- In2AsBi (space group P4mm), sheet, 3 layers: LDA (remark: doubtful) work function Φ 4.24 eV